Computed values

TaVO4 [I-4m2], vanadium-site Cd, 1 in 5 by r2SCAN meta-GGA => density of electronic states g(E) within roughly 0.4 eV on either side of the Fermi level 0.139 states/eV per atom, spin polarisation of the electronic states near the Fermi level 95.65 %, M_tot per cell 7 Bohr magnetons, maximum site-projected spin moment 1.435 Bohr magnetons